Computed values

PET-MAD (a learned potential) run on O/Ru(0001) after exposure to 10 L of O2 at 450 K finished: adsorption energy of the last-adsorbed oxygen atoms = -2.48 eV, average adsorption energy per O atom = -3.28 eV
PET-MAD (a learned potential) run on O/W(110) after exposure to 30 L of O2 at 400 K finished: adsorption energy of the last-adsorbed oxygen atoms = -4.42 eV, average adsorption energy per O atom = -4.78 eV
BEEF-vdW (VASP) run on surface oxygen on a monolayer Pt film on Ru(0001) after 1000 × 10⁻⁶ Torr·s of O2 at 250 K finished: adsorption energy of the last-adsorbed oxygen atoms = -0.305 eV, average adsorption energy per O atom = -0.247 eV
r²SCAN (VASP) run on oxygen on a monolayer of Pt on Ir(111), after 1000 L of O2 at 400 K finished: adsorption energy of the last-adsorbed oxygen atoms = -0.727 eV, average adsorption energy per O atom = -0.66 eV